Relaxed structures from a DFT study of Tl substituting for Au at the Σ9 (221)[1-10] symmetric tilt grain boundary in fcc Au; one Tl atom per 0.51 nm² of boundary, pulled along its normal at 0 K with the lateral lattice held, 76-site bicrystal 5.8 Å across at its narrowest with boundaries 13 Å apart

They can include metastable forms, forms that only their symmetry keeps from distorting, and reference structures, such as a clean host or a free molecule. Many lattices were held, and may come from another functional. Learned potentials proposed many of the starting structures, and made any amorphous part.

A periodic cell (74 Au and 2 Tl atoms), relaxed in r2SCAN with the lattice held, which leaves a compressive stress of 0.8 GPa along z:
76
Lattice="5.8364 0 0 2.9182 8.7546 0 0 0 26.8292" pbc="T T T"
Au 2.166 2.162 0.656
Au 5.163 2.159 0.658
Tl 3.671 4.606 0.926
Au 6.59 4.645 1.25
Au 5.131 7.142 1.849
Au 8.034 7.147 1.842
Au 0.746 0.687 2.614
Au 3.665 0.739 2.589
Au 2.193 3.168 3.336
Au 5.127 3.168 3.335
Au 3.655 5.609 3.942
Au 6.575 5.622 3.946
Au 5.113 8.019 4.647
Au 8.031 8.019 4.645
Au 0.73 1.68 5.378
Au 3.647 1.693 5.354
Au 2.19 4.154 6.021
Au 5.096 4.154 6.02
Au 3.642 6.573 6.728
Au 6.561 6.56 6.691
Au 2.188 0.224 7.399
Au 5.095 0.226 7.398
Au 6.555 2.699 8.041
Au 3.638 2.686 8.064
Au 2.174 5.114 8.774
Au 5.091 5.114 8.773
Au 3.63 7.511 9.473
Au 6.549 7.525 9.478
Au 2.159 1.21 10.084
Au 5.094 1.211 10.083
Au 3.624 3.638 10.831
Au 6.542 3.691 10.805
Au 2.174 5.986 11.576
Au 5.077 5.991 11.57
Au 3.618 8.487 12.17
Tl 6.537 8.526 12.493
Au 2.127 2.219 12.761
Au 5.124 2.215 12.763
Au 6.542 6.246 14.047
Au 3.629 6.4 14.003
Au 2.184 4.015 14.791
Au 5.054 4.012 14.791
Au 0.706 1.544 15.197
Au 3.624 1.568 15.224
Au 5.095 7.967 15.906
Au 7.999 7.965 15.909
Au 6.551 5.543 16.795
Au 3.634 5.569 16.768
Au 2.181 3.087 17.446
Au 5.102 3.085 17.447
Au 0.726 0.673 17.986
Au 3.644 0.679 18.005
Au 5.104 7.045 18.754
Au 8.025 7.044 18.755
Au 3.649 4.606 19.483
Au 6.567 4.604 19.495
Au 2.19 2.189 20.124
Au 5.111 2.19 20.124
Au 3.651 8.529 20.753
Au 6.571 8.526 20.765
Au 2.194 6.089 21.494
Au 5.115 6.088 21.494
Au 3.655 3.7 22.242
Au 6.574 3.705 22.261
Au 2.197 1.293 22.801
Au 5.118 1.291 22.801
Au 3.666 7.591 23.453
Au 6.582 7.565 23.48
Au 2.215 5.169 24.34
Au 5.119 5.166 24.34
Au 3.67 2.811 25.024
Au 6.589 2.835 25.05
Au 2.241 0.367 25.458
Au 5.11 0.363 25.457
Au 6.583 6.733 26.245
Au 3.67 6.887 26.201

A periodic cell (74 Au and 2 Tl atoms), relaxed in r2SCAN with the lattice held, which leaves a tensile stress of 3.4 GPa along z:
76
Lattice="5.8364 0 0 2.9182 8.7546 0 0 0 27.634" pbc="T T T"
Au 2.179 2.124 0.669
Au 5.181 2.118 0.672
Tl 3.689 4.599 0.922
Au 6.61 4.649 1.358
Au 5.146 7.134 1.911
Au 8.055 7.141 1.902
Au 0.762 0.686 2.714
Au 3.681 0.744 2.686
Au 2.208 3.152 3.439
Au 5.142 3.152 3.435
Au 3.667 5.593 4.082
Au 6.586 5.611 4.085
Au 5.12 8.008 4.79
Au 8.041 8.008 4.787
Au 3.655 1.684 5.518
Au 0.739 1.665 5.552
Au 2.198 4.14 6.197
Au 5.101 4.14 6.197
Au 3.648 6.571 6.938
Au 6.565 6.551 6.881
Au 2.194 0.229 7.622
Au 5.097 0.229 7.621
Au 3.64 2.686 8.3
Au 6.556 2.704 8.267
Au 2.172 5.116 9.033
Au 5.092 5.116 9.031
Au 3.626 7.514 9.734
Au 6.545 7.531 9.737
Au 2.153 1.218 10.383
Au 5.087 1.219 10.38
Au 3.614 3.626 11.133
Au 6.533 3.685 11.106
Au 2.158 5.984 11.919
Au 5.067 5.991 11.91
Au 3.604 8.478 12.461
Tl 6.524 8.528 12.895
Au 2.114 2.254 13.149
Au 5.116 2.249 13.153
Au 3.612 6.395 14.393
Au 6.524 6.21 14.461
Au 2.164 3.982 15.291
Au 5.034 3.98 15.29
Au 0.686 1.518 15.636
Au 3.604 1.538 15.682
Au 5.074 7.94 16.389
Au 7.986 7.939 16.391
Au 6.536 5.543 17.298
Au 3.618 5.564 17.269
Au 2.171 3.102 18.013
Au 5.09 3.101 18.014
Au 0.715 0.672 18.511
Au 3.634 0.675 18.534
Au 5.094 7.038 19.313
Au 8.017 7.038 19.312
Au 3.642 4.617 20.094
Au 6.561 4.615 20.098
Au 2.185 2.188 20.728
Au 5.107 2.188 20.728
Au 3.65 8.515 21.357
Au 6.568 8.513 21.362
Au 2.194 6.092 22.143
Au 5.116 6.092 22.142
Au 3.659 3.701 22.923
Au 6.577 3.704 22.944
Au 2.202 1.275 23.442
Au 5.121 1.273 23.441
Au 3.675 7.586 24.158
Au 6.592 7.566 24.186
Au 2.226 5.19 25.065
Au 5.138 5.189 25.067
Au 3.69 2.836 25.773
Au 6.608 2.858 25.819
Au 2.26 0.394 26.164
Au 5.13 0.392 26.162
Au 3.688 6.92 26.995
Au 6.6 6.734 27.062

A periodic cell (74 Au and 2 Tl atoms), relaxed in r2SCAN with the lattice held, which leaves a tensile stress of 6.0 GPa along z:
76
Lattice="5.8364 0 0 2.9182 8.7546 0 0 0 28.4389" pbc="T T T"
Au 2.173 2.024 0.705
Au 5.17 2.019 0.709
Tl 3.678 4.548 0.874
Au 6.596 4.61 1.484
Au 5.133 7.094 1.962
Au 8.049 7.096 1.957
Au 0.755 0.64 2.821
Au 3.674 0.71 2.799
Au 5.136 3.11 3.547
Au 2.205 3.112 3.551
Au 3.663 5.558 4.217
Au 6.581 5.58 4.223
Au 5.116 7.979 4.938
Au 8.039 7.98 4.938
Au 0.738 1.637 5.733
Au 3.654 1.664 5.686
Au 2.201 4.127 6.368
Au 5.101 4.127 6.367
Au 6.567 6.55 7.068
Au 3.65 6.581 7.153
Au 2.198 0.249 7.855
Au 5.099 0.25 7.854
Au 3.646 2.712 8.536
Au 6.561 2.74 8.49
Au 2.18 5.151 9.284
Au 5.103 5.154 9.283
Au 3.638 7.551 10
Au 6.556 7.574 10.005
Au 2.164 1.269 10.674
Au 5.095 1.266 10.671
Au 3.628 3.668 11.422
Au 6.546 3.738 11.4
Au 2.17 6.037 12.264
Au 5.086 6.038 12.26
Au 3.626 8.523 12.738
Tl 6.545 8.585 13.345
Au 2.13 2.358 13.511
Au 5.127 2.356 13.516
Au 3.633 6.438 14.769
Au 6.546 6.186 14.856
Au 2.187 3.973 15.794
Au 5.06 3.973 15.798
Au 0.707 1.494 15.973
Au 3.625 1.532 16.093
Au 5.086 7.959 16.852
Au 8.009 7.958 16.853
Au 3.633 5.599 17.748
Au 6.551 5.586 17.776
Au 2.186 3.184 18.605
Au 5.099 3.184 18.608
Au 0.729 0.726 19.003
Au 3.647 0.722 19.02
Au 5.101 7.059 19.838
Au 8.029 7.059 19.836
Au 3.644 4.657 20.739
Au 6.564 4.656 20.727
Au 2.186 2.189 21.327
Au 5.108 2.19 21.328
Au 3.652 8.478 21.931
Au 6.571 8.477 21.92
Au 2.188 6.076 22.822
Au 5.115 6.075 22.821
Au 3.653 3.659 23.636
Au 6.572 3.655 23.653
Au 2.2 1.197 24.05
Au 5.113 1.197 24.051
Au 3.666 7.549 24.882
Au 6.583 7.537 24.911
Au 2.208 5.177 25.806
Au 5.131 5.176 25.805
Au 3.674 2.849 26.564
Au 6.593 2.887 26.688
Au 2.238 0.408 26.861
Au 5.111 0.407 26.863
Au 3.668 6.948 27.802
Au 6.583 6.696 27.89

A periodic cell (74 Au and 2 Tl atoms), relaxed in r2SCAN with the lattice held, which leaves a tensile stress of 5.3 GPa along z:
76
Lattice="5.8364 0 0 2.9182 8.7546 0 0 0 29.2438" pbc="T T T"
Au 2.222 1.774 0.737
Au 5.165 1.774 0.738
Tl 3.685 4.728 1.188
Au 5.178 7.629 1.162
Au 8.045 7.632 1.157
Au 6.611 5.238 1.933
Au 0.776 0.553 2.935
Au 3.696 0.619 2.97
Au 2.203 3.184 3.437
Au 5.156 3.181 3.433
Au 3.686 5.329 4.744
Au 6.603 5.371 4.705
Au 5.139 7.864 5.013
Au 8.066 7.863 5.011
Au 0.733 1.698 5.621
Au 3.647 1.763 5.605
Au 2.209 3.954 6.868
Au 5.128 3.951 6.867
Au 6.572 6.548 7.291
Au 3.654 6.586 7.33
Au 2.18 0.427 7.754
Au 5.099 0.425 7.754
Au 3.66 2.616 9.016
Au 6.575 2.681 9
Au 2.161 5.271 9.61
Au 5.088 5.27 9.609
Au 3.624 7.763 9.917
Au 6.54 7.805 9.877
Au 2.151 1.198 11.189
Au 5.104 1.195 11.186
Au 3.61 3.761 11.652
Au 6.53 3.826 11.686
Au 3.613 7.895 12.689
Tl 6.538 8.407 13.435
Au 2.177 5.501 13.465
Au 5.045 5.505 13.459
Au 2.139 2.604 13.884
Au 5.082 2.604 13.885
Au 3.614 7.017 15.398
Au 6.526 6.396 15.68
Au 0.691 1.261 15.96
Au 3.608 1.363 16.041
Au 2.129 3.805 16.472
Au 5.083 3.804 16.472
Au 5.081 8.14 17.562
Au 7.973 8.143 17.558
Au 3.616 5.611 18.147
Au 6.536 5.564 18.364
Au 2.177 3.252 19.258
Au 5.062 3.251 19.258
Au 0.707 0.803 19.692
Au 3.624 0.79 19.667
Au 5.081 7.06 20.363
Au 8.035 7.06 20.355
Au 3.638 4.725 21.38
Au 6.56 4.735 21.354
Au 2.194 2.19 21.932
Au 5.104 2.192 21.933
Au 3.654 8.401 22.511
Au 6.576 8.411 22.486
Au 2.178 6.075 23.512
Au 5.132 6.075 23.504
Au 3.673 3.59 24.199
Au 6.589 3.578 24.174
Au 2.235 1.129 24.607
Au 5.119 1.128 24.607
Au 3.678 7.571 25.502
Au 6.598 7.523 25.719
Au 2.244 4.99 26.308
Au 5.136 4.993 26.304
Au 2.214 0.577 27.393
Au 5.169 0.575 27.393
Au 3.693 3.016 27.827
Au 6.61 3.119 27.907
Au 3.693 6.738 28.186
Au 6.606 6.116 28.468

A periodic cell (74 Au and 2 Tl atoms), relaxed in r2SCAN with the lattice held, which leaves a tensile stress of 6.5 GPa along z:
76
Lattice="5.8364 0 0 2.9182 8.7546 0 0 0 30.0487" pbc="T T T"
Au 2.221 1.579 0.609
Au 5.154 1.584 0.612
Tl 3.692 4.552 1.216
Au 5.168 7.523 1.233
Au 8.048 7.53 1.229
Au 6.618 5.205 2.135
Au 0.777 0.59 2.936
Au 3.695 0.652 2.977
Au 2.21 3.181 3.641
Au 5.156 3.18 3.639
Au 6.609 5.393 4.906
Au 3.693 5.339 4.976
Au 5.14 7.889 5.116
Au 8.065 7.889 5.111
Au 3.656 1.709 5.726
Au 0.741 1.637 5.752
Au 2.215 3.916 7.074
Au 5.133 3.91 7.071
Au 6.574 6.535 7.485
Au 3.654 6.599 7.532
Au 2.181 0.468 7.947
Au 5.098 0.462 7.943
Au 3.66 2.668 9.291
Au 6.574 2.74 9.265
Au 2.168 5.243 9.907
Au 5.093 5.243 9.9
Au 6.54 7.793 10.042
Au 3.623 7.74 10.112
Au 2.158 1.198 11.379
Au 5.105 1.197 11.377
Au 3.62 3.725 12.041
Au 6.538 3.787 12.081
Au 3.614 7.927 12.883
Au 2.185 5.602 13.788
Au 5.066 5.609 13.785
Tl 6.54 8.581 13.801
Au 2.157 2.794 14.407
Au 5.09 2.798 14.409
Au 3.625 7.22 15.661
Au 6.543 6.408 16.07
Au 0.704 1.305 16.404
Au 3.622 1.385 16.478
Au 2.149 3.771 17.1
Au 5.1 3.769 17.103
Au 5.081 8.127 17.976
Au 7.998 8.132 17.976
Au 3.631 5.619 18.72
Au 6.55 5.615 18.816
Au 2.175 3.302 19.907
Au 5.08 3.299 19.907
Au 3.632 0.792 20.14
Au 0.716 0.801 20.187
Au 5.093 7.066 20.863
Au 8.034 7.068 20.859
Au 3.645 4.758 22.048
Au 6.565 4.778 22.021
Au 2.196 2.186 22.53
Au 5.104 2.19 22.535
Au 3.655 8.353 23.046
Au 6.575 8.373 23.019
Au 2.187 6.063 24.209
Au 5.129 6.065 24.205
Au 3.672 3.586 24.927
Au 6.589 3.576 24.879
Au 2.222 1.08 25.159
Au 5.127 1.077 25.16
Au 3.673 7.518 26.249
Au 6.593 7.514 26.347
Au 2.23 5.002 27.092
Au 5.147 5.007 27.09
Au 2.206 0.609 27.964
Au 5.159 0.607 27.967
Au 3.687 2.993 28.589
Au 6.606 3.074 28.663
Au 3.689 6.728 28.995
Au 6.605 5.911 29.407

A periodic cell (74 Au and 2 Tl atoms), relaxed in r2SCAN with the lattice held, which leaves a tensile stress of 6.5 GPa along z:
76
Lattice="5.8364 0 0 2.9182 8.7546 0 0 0 30.8535" pbc="T T T"
Au 2.208 1.43 0.335
Au 5.129 1.432 0.334
Au 5.124 7.44 1.386
Au 8.066 7.443 1.385
Tl 3.687 4.236 1.628
Au 6.608 5.276 2.555
Au 0.757 0.814 2.75
Au 3.675 0.844 2.79
Au 2.177 3.09 4.039
Au 5.165 3.086 4.047
Au 5.118 7.634 4.443
Au 8.063 7.634 4.437
Au 3.669 5.279 5.296
Au 6.587 5.328 5.356
Au 3.66 1.253 5.805
Au 0.746 1.255 5.891
Au 2.21 3.402 7.209
Au 5.116 3.402 7.208
Au 5.122 8.068 7.334
Au 8.035 8.067 7.326
Au 3.669 5.708 8.243
Au 6.588 5.765 8.207
Au 3.654 3.292 9.757
Au 6.568 3.426 9.779
Au 3.649 8.055 9.821
Au 6.568 8.05 9.953
Au 2.169 5.719 11.048
Au 5.105 5.73 11.054
Au 2.164 1.371 11.302
Au 5.133 1.372 11.296
Au 3.631 3.683 12.648
Au 3.617 7.837 12.583
Au 6.549 3.763 12.69
Tl 3.667 0.2 13.789
Au 2.183 5.881 14.135
Au 5.085 5.89 14.128
Au 2.171 3.052 15.061
Au 5.096 3.053 15.061
Au 3.635 7.287 16.137
Au 6.552 7.154 16.237
Au 0.71 1.344 16.923
Au 3.63 1.346 16.921
Au 2.169 3.661 17.814
Au 5.087 3.662 17.814
Au 5.078 8.169 18.524
Au 8.012 8.164 18.524
Au 6.549 5.674 19.221
Au 3.631 5.657 19.253
Au 2.154 3.433 20.601
Au 5.076 3.43 20.598
Au 0.711 0.874 20.72
Au 3.627 0.874 20.708
Au 5.105 7.11 21.359
Au 8.023 7.109 21.357
Au 3.639 4.882 22.741
Au 6.557 4.89 22.736
Au 2.171 2.246 23.122
Au 5.088 2.232 23.112
Au 3.659 8.348 23.564
Au 6.576 8.353 23.564
Au 5.116 6.119 24.95
Au 2.202 6.121 24.952
Au 3.675 3.642 25.598
Au 6.593 3.65 25.619
Au 2.219 1.112 25.661
Au 5.145 1.112 25.659
Au 3.672 7.601 27.047
Au 6.588 7.629 26.988
Au 2.199 5.172 27.846
Au 5.157 5.171 27.85
Au 2.217 0.869 28.437
Au 5.131 0.869 28.435
Au 3.674 3.179 29.352
Au 6.593 3.164 29.356
Au 3.673 6.073 30.157
Au 6.59 5.809 30.431

A periodic cell (74 Au and 2 Tl atoms), relaxed in r2SCAN with the lattice held, which leaves a tensile stress of 6.8 GPa along z:
76
Lattice="5.8364 0 0 2.9182 8.7546 0 0 0 30.4511" pbc="T T T"
Au 2.239 1.461 0.508
Au 5.173 1.465 0.509
Au 5.164 7.459 1.245
Au 8.079 7.463 1.246
Tl 3.704 4.33 1.466
Au 6.629 5.18 2.222
Au 0.789 0.611 2.908
Au 3.708 0.642 2.941
Au 2.205 3.163 3.822
Au 5.174 3.162 3.828
Au 6.614 5.441 4.987
Au 3.696 5.387 5.1
Au 5.147 7.918 5.14
Au 8.074 7.918 5.131
Au 3.667 1.661 5.827
Au 0.754 1.598 5.874
Au 2.217 3.921 7.16
Au 5.13 3.913 7.153
Au 6.58 6.519 7.583
Au 3.661 6.575 7.679
Au 2.188 0.441 8.066
Au 5.103 0.432 8.058
Au 6.565 2.767 9.349
Au 3.652 2.701 9.394
Au 2.162 5.212 10.094
Au 5.089 5.21 10.092
Au 6.538 7.754 10.139
Au 3.62 7.697 10.253
Au 2.144 1.222 11.407
Au 5.115 1.222 11.411
Au 3.606 3.747 12.278
Au 6.526 3.776 12.313
Au 3.603 7.961 13.017
Tl 3.612 0.041 13.76
Au 2.153 5.672 13.982
Au 5.068 5.676 13.982
Au 2.138 2.91 14.704
Au 5.072 2.913 14.704
Au 3.612 7.271 15.845
Au 6.53 6.956 16.095
Au 0.681 1.293 16.624
Au 3.601 1.287 16.622
Au 2.146 3.61 17.477
Au 5.058 3.611 17.477
Au 5.045 8.148 18.267
Au 7.996 8.152 18.271
Au 3.612 5.602 18.932
Au 6.53 5.633 18.855
Au 2.142 3.388 20.276
Au 5.068 3.385 20.277
Au 0.696 0.837 20.443
Au 3.614 0.837 20.454
Au 5.103 7.041 21.047
Au 8.016 7.042 21.049
Au 3.638 4.833 22.415
Au 6.555 4.835 22.416
Au 2.189 2.194 22.83
Au 5.107 2.188 22.83
Au 3.666 8.299 23.248
Au 6.583 8.3 23.252
Au 2.208 6.091 24.617
Au 5.121 6.093 24.62
Au 3.69 3.547 25.215
Au 6.608 3.546 25.225
Au 2.232 1 25.384
Au 5.16 0.997 25.384
Au 6.613 7.54 26.725
Au 3.695 7.502 26.813
Au 2.23 4.992 27.402
Au 5.184 4.994 27.405
Au 2.248 0.774 28.184
Au 5.16 0.774 28.185
Au 3.706 3.096 29.044
Au 6.626 3.088 29.043
Au 3.702 6.172 29.585
Au 6.62 5.856 29.84

A periodic cell (74 Au and 2 Tl atoms), relaxed in r2SCAN with the lattice held, which leaves a tensile stress of 7.0 GPa along z:
76
Lattice="5.8364 0 0 2.9182 8.7546 0 0 0 30.6523" pbc="T T T"
Au 2.241 1.426 0.471
Au 5.173 1.43 0.471
Au 5.164 7.441 1.256
Au 8.081 7.446 1.255
Tl 3.708 4.266 1.481
Au 6.633 5.177 2.265
Au 0.79 0.623 2.894
Au 3.709 0.641 2.935
Au 2.204 3.157 3.868
Au 5.175 3.155 3.873
Au 6.614 5.442 5.032
Au 5.143 7.917 5.15
Au 8.069 7.918 5.139
Au 3.696 5.385 5.151
Au 0.753 1.58 5.908
Au 3.668 1.643 5.86
Au 2.221 3.903 7.203
Au 5.132 3.905 7.198
Au 6.618 6.494 7.639
Au 3.698 6.581 7.723
Au 2.191 0.448 8.113
Au 5.105 0.427 8.101
Au 6.565 2.778 9.407
Au 3.654 2.709 9.453
Au 2.161 5.205 10.181
Au 5.087 5.202 10.174
Au 6.539 7.749 10.178
Au 3.622 7.689 10.3
Au 2.144 1.22 11.451
Au 5.115 1.222 11.46
Au 3.601 3.74 12.379
Au 6.522 3.763 12.419
Au 3.597 7.957 13.064
Tl 3.605 0.103 13.843
Au 2.149 5.685 14.066
Au 5.066 5.689 14.066
Au 2.134 2.943 14.84
Au 5.066 2.946 14.839
Au 3.609 7.307 15.907
Au 6.527 6.996 16.169
Au 0.681 1.297 16.749
Au 3.601 1.286 16.745
Au 2.149 3.602 17.626
Au 5.06 3.602 17.626
Au 5.041 8.124 18.372
Au 7.998 8.127 18.376
Au 6.531 5.63 18.993
Au 3.613 5.586 19.097
Au 2.142 3.369 20.427
Au 5.071 3.364 20.426
Au 0.696 0.817 20.564
Au 3.614 0.817 20.58
Au 5.101 7.04 21.189
Au 8.012 7.041 21.191
Au 3.639 4.825 22.565
Au 6.556 4.826 22.567
Au 2.189 2.185 22.982
Au 5.108 2.181 22.981
Au 3.664 8.295 23.4
Au 6.581 8.296 23.402
Au 2.211 6.08 24.775
Au 5.122 6.082 24.778
Au 3.689 3.553 25.387
Au 6.608 3.553 25.405
Au 2.231 1.007 25.538
Au 5.161 1.004 25.537
Au 6.612 7.541 26.867
Au 3.695 7.496 26.971
Au 2.228 5.005 27.595
Au 5.185 5.007 27.599
Au 2.249 0.773 28.337
Au 5.159 0.774 28.338
Au 3.706 3.089 29.221
Au 6.627 3.077 29.218
Au 3.703 6.125 29.808
Au 6.622 5.816 30.071

A periodic cell (74 Au and 2 Tl atoms), relaxed in PBEsol with the lattice held, which leaves a compressive stress of 0.9 GPa along z:
76
Lattice="5.7728 0 0 2.8864 8.6592 0 0 0 26.5369" pbc="T T T"
Au 2.144 2.129 0.637
Au 5.1 2.128 0.64
Tl 3.629 4.539 0.955
Au 6.516 4.572 1.223
Au 5.073 7.053 1.817
Au 7.943 7.056 1.811
Au 0.736 0.676 2.577
Au 3.624 0.718 2.556
Au 2.171 3.12 3.294
Au 5.073 3.122 3.293
Au 3.618 5.544 3.885
Au 6.506 5.556 3.893
Au 5.059 7.927 4.59
Au 7.946 7.927 4.589
Au 0.726 1.66 5.314
Au 3.612 1.667 5.292
Au 2.17 4.109 5.947
Au 5.045 4.109 5.947
Au 3.607 6.5 6.645
Au 6.494 6.49 6.619
Au 2.169 0.222 7.316
Au 5.045 0.222 7.317
Au 3.602 2.663 7.971
Au 6.488 2.671 7.95
Au 2.154 5.063 8.676
Au 5.042 5.063 8.674
Au 3.595 7.435 9.371
Au 6.483 7.446 9.378
Au 2.14 1.21 9.97
Au 5.042 1.212 9.97
Au 3.59 3.614 10.708
Au 6.476 3.655 10.688
Au 5.027 5.937 11.448
Au 2.157 5.934 11.454
Au 3.582 8.421 12.039
Tl 6.469 8.453 12.304
Au 2.112 2.204 12.625
Au 5.068 2.203 12.628
Au 6.479 6.242 13.898
Au 3.597 6.369 13.856
Au 2.166 4.014 14.604
Au 5.01 4.013 14.606
Au 0.704 1.571 15.047
Au 3.591 1.584 15.056
Au 5.043 7.909 15.742
Au 7.918 7.907 15.742
Au 3.593 5.53 16.581
Au 6.479 5.504 16.604
Au 2.154 3.068 17.231
Au 5.042 3.067 17.233
Au 0.715 0.682 17.801
Au 3.601 0.686 17.813
Au 5.046 6.98 18.552
Au 7.932 6.979 18.551
Au 3.604 4.558 19.252
Au 6.491 4.556 19.265
Au 2.161 2.168 19.899
Au 5.049 2.169 19.901
Au 3.606 8.44 20.535
Au 6.493 8.438 20.547
Au 2.165 6.017 21.249
Au 5.052 6.016 21.249
Au 3.609 3.651 21.987
Au 6.496 3.655 21.999
Au 2.168 1.27 22.567
Au 5.056 1.269 22.568
Au 3.619 7.49 23.196
Au 6.505 7.465 23.218
Au 2.181 5.087 24.059
Au 5.056 5.086 24.059
Au 3.621 2.752 24.746
Au 6.508 2.765 24.755
Au 2.204 0.323 25.193
Au 5.047 0.321 25.195
Au 6.503 6.626 25.945
Au 3.622 6.754 25.904

A periodic cell (74 Au and 2 Tl atoms), relaxed in PBEsol with the lattice held, which leaves a tensile stress of 4.2 GPa along z:
76
Lattice="5.7728 0 0 2.8864 8.6592 0 0 0 27.333" pbc="T T T"
Au 2.156 2.09 0.646
Au 5.115 2.088 0.648
Tl 3.643 4.527 0.981
Au 6.531 4.566 1.324
Au 5.085 7.038 1.879
Au 7.961 7.042 1.872
Au 0.749 0.671 2.672
Au 3.636 0.714 2.653
Au 2.18 3.103 3.397
Au 5.081 3.104 3.394
Au 3.624 5.536 4.026
Au 6.51 5.549 4.027
Au 5.062 7.924 4.736
Au 7.952 7.924 4.733
Au 0.728 1.654 5.486
Au 3.613 1.666 5.458
Au 2.169 4.104 6.12
Au 5.044 4.104 6.121
Au 6.491 6.493 6.81
Au 3.604 6.507 6.853
Au 2.165 0.237 7.544
Au 5.039 0.237 7.543
Au 3.595 2.675 8.206
Au 6.481 2.687 8.177
Au 2.144 5.076 8.93
Au 5.034 5.076 8.927
Au 3.583 7.451 9.635
Au 6.47 7.463 9.638
Au 2.126 1.236 10.27
Au 5.027 1.237 10.266
Au 3.573 3.625 11.01
Au 6.459 3.669 10.991
Au 2.132 5.957 11.791
Au 5.008 5.962 11.784
Au 3.562 8.432 12.34
Tl 6.45 8.472 12.678
Au 5.052 2.25 13.018
Au 2.093 2.253 13.016
Au 6.452 6.242 14.314
Au 3.571 6.388 14.252
Au 2.137 4.012 15.094
Au 4.981 4.01 15.094
Au 0.679 1.575 15.5
Au 3.565 1.583 15.516
Au 5.017 7.906 16.232
Au 7.898 7.904 16.232
Au 3.576 5.541 17.083
Au 6.462 5.52 17.106
Au 2.142 3.083 17.777
Au 5.028 3.082 17.779
Au 0.702 0.686 18.338
Au 3.588 0.689 18.351
Au 5.035 6.981 19.114
Au 7.923 6.98 19.113
Au 3.598 4.567 19.841
Au 6.485 4.567 19.847
Au 2.155 2.17 20.497
Au 5.045 2.17 20.499
Au 3.603 8.432 21.149
Au 6.491 8.432 21.156
Au 2.166 6.019 21.883
Au 5.054 6.018 21.883
Au 3.613 3.651 22.646
Au 6.5 3.653 22.657
Au 2.173 1.258 23.218
Au 5.059 1.257 23.219
Au 3.627 7.48 23.891
Au 6.513 7.458 23.914
Au 2.191 5.095 24.764
Au 5.071 5.094 24.765
Au 3.638 2.758 25.48
Au 6.524 2.764 25.494
Au 2.221 0.33 25.902
Au 5.064 0.329 25.903
Au 6.518 6.611 26.745
Au 3.636 6.758 26.682

A periodic cell (74 Au and 2 Tl atoms), relaxed in PBEsol with the lattice held, which leaves a tensile stress of 7.7 GPa along z:
76
Lattice="5.7728 0 0 2.8864 8.6592 0 0 0 28.1291" pbc="T T T"
Au 2.15 1.988 0.639
Au 5.113 1.987 0.642
Tl 3.637 4.449 0.995
Au 6.525 4.498 1.433
Au 5.081 6.977 1.924
Au 7.962 6.976 1.923
Au 3.634 0.665 2.736
Au 0.747 0.618 2.752
Au 2.178 3.043 3.507
Au 5.078 3.043 3.503
Au 3.619 5.491 4.156
Au 6.505 5.506 4.157
Au 5.056 7.889 4.871
Au 7.949 7.89 4.869
Au 3.609 1.636 5.618
Au 0.724 1.621 5.658
Au 2.167 4.087 6.289
Au 5.039 4.087 6.288
Au 6.487 6.487 6.996
Au 3.601 6.505 7.061
Au 2.162 0.247 7.766
Au 5.034 0.248 7.765
Au 3.592 2.698 8.435
Au 6.477 2.713 8.395
Au 2.14 5.102 9.189
Au 5.033 5.102 9.187
Au 3.584 7.486 9.899
Au 6.469 7.501 9.898
Au 5.022 1.29 10.546
Au 2.122 1.291 10.55
Au 3.567 3.666 11.321
Au 6.454 3.713 11.306
Au 2.126 6.014 12.134
Au 5.007 6.014 12.133
Au 3.562 8.495 12.621
Tl 6.451 8.543 13.051
Au 2.089 2.347 13.417
Au 5.05 2.344 13.421
Au 3.567 6.466 14.637
Au 6.449 6.304 14.735
Au 2.134 4.071 15.577
Au 4.977 4.071 15.578
Au 0.675 1.638 15.959
Au 3.56 1.639 15.98
Au 5.01 7.955 16.712
Au 7.899 7.954 16.711
Au 3.572 5.595 17.586
Au 6.459 5.578 17.605
Au 2.144 3.131 18.317
Au 5.031 3.131 18.318
Au 0.703 0.717 18.874
Au 3.59 0.719 18.884
Au 5.035 7 19.673
Au 7.925 7 19.672
Au 3.599 4.58 20.424
Au 6.486 4.582 20.424
Au 2.158 2.168 21.092
Au 5.047 2.169 21.093
Au 3.606 8.414 21.762
Au 6.493 8.415 21.761
Au 2.166 5.995 22.515
Au 5.056 5.995 22.514
Au 3.615 3.617 23.303
Au 6.501 3.619 23.312
Au 2.175 1.205 23.866
Au 5.061 1.205 23.868
Au 3.63 7.417 24.581
Au 6.517 7.401 24.599
Au 2.191 5.042 25.475
Au 5.08 5.042 25.474
Au 3.642 2.699 26.207
Au 6.529 2.699 26.227
Au 2.227 0.267 26.607
Au 5.068 0.266 26.609
Au 6.522 6.53 27.549
Au 3.64 6.695 27.45
